We ran r2SCAN meta-GGA on Ti₆NbAlC₄ (space group P6̄m2) and found that its N(E) within ~0.4 eV of E_F is 0.445 states/eV per atom.
We ran DFT (PBEsol) on Ti₂FeB₆ (space group R3̄m) and found that its formation energy from the elements is -0.71 eV per atom.
We ran PET-OMAD-S (machine-learned potential) on Zn₂Pb₂Bi₃As (space group C2) and found that its compression modulus is 38 GPa.
We ran r2SCAN meta-GGA on KPbSeI (space group R3m) and found that its formation energy from the elements is -1.18 eV per atom.
We ran DFT (PBEsol) on FePbF₆ (space group R3̄) (at the lattice parameters of FeSnF₆) and found that its N(E) within ~0.2 eV of E_F is 0.805 states/eV per atom, its spin polarization near the Fermi level is -100 % and its largest local spin magnetic moment μ_spin is 1.615 Bohr magnetons.
We ran DFT (PBEsol) on Cs₂NaRhI₄Br₂ (space group C2/m) (at the lattice parameters of Rb₂NaRhI₄Br₂) and found that its lowest optical phonon frequency at Γ (imaginary shown as negative) is 23.79 cm-1, its ε_∞ (isotropic average) is 4.265 and its isotropically averaged refractive index n(λ → ∞) is 2.065.
When cesium tellurate (Cs₂TeO₄) (space group I4/mmm) is calculated with DFT-LDA (remark: doubtful: it includes the strain energy of another functional's geometry), the formation energy from the elements is -1.67 eV per atom.
When BaYNO (space group P4/mmm) is calculated with SevenNet-0 (machine-learned potential) (remark: without LO-TO splitting), the ω_max(Γ) is 347 cm-1.
When Co4Rh (space group I4/m) (+1% biaxial strain in the (001) plane) is calculated with SevenNet-l3i5 (machine-learned potential), the energy difference ΔE with respect to the unstrained lattice is 0.842 meV per atom and the direction-averaged in-plane stress σ_ip (positive for tension) is 1.101 GPa.
When CuNiSn (space group P4/nmm) is calculated with SCAN (remark: doubtful: it includes the strain energy of another functional's geometry), the formation energy from the elements is -0.06 eV per atom.
We ran HISS on K₂GeSnBi₂ (space group P3m1) and found that its volume per atom is 36.3 Å³/atom.
We ran PET-MAD-S 1.6 (machine-learned potential) on Ba₂Zn₃Al (space group Cm) and found that its compression modulus is 29 GPa.
When NiAs-type barium monoxide (space group P6₃/mmc) is calculated with DFT (PBEsol), the G_H is 30.08 GPa, the Young's modulus (Voigt–Reuss–Hill average) is 79.79 GPa, the C11 is 115.4 GPa, the C12 is 67.46 GPa and the C13 is 38.17 GPa. Experimentally, BaO (rock salt, Fm-3m) has a shear modulus of 36.7 GPa (280 K, adiabatic, Hill average of single-crystal constants, ultrasonic pulse).
We ran DFT (PBEsol) on B₄AsP₃ (space group Cm) and found that its m_h* (harmonic average over directions) is 0.350 mₑ, its G_H is 154.2 GPa, its Young's modulus (Voigt–Reuss–Hill average) is 351.3 GPa, its ω_max(Γ) of the simulation cell is 785.0 cm-1, its mixing energy relative to BP and BAs in the P63mc structure is 12.25 meV per atom and its Poisson's ratio (Hill) is 0.140.
We ran HSE06 hybrid DFT on famatinite-type Cu₃AsSe₄ (remark: doubtful) and found that its calculated bandgap is 0.40 eV. When it is measured, the band gap is 0.88 eV (298 K).
When Na4H2O2BrCl (space group Pm) is calculated with HSE06 hybrid DFT, the a-axis lattice constant is 6.244 Å, the b is 3.699 Å, the lattice parameter c is 7.403 Å, the ρ_calc is 2.458 g/cm³, the mean nearest-neighbour distance is 1.873 Å and the lattice angle β of the conventional cell is 107.6 degrees.